Compound	Symmetry	System	Functional	Defect formation energy [eV]
TiNb12Al3	No. 47	neutral vacant Nb site (VNb) (site 2 of 5), 32-site supercell, all Δμ = 0 relative to the elemental phases	PBEsol	2.31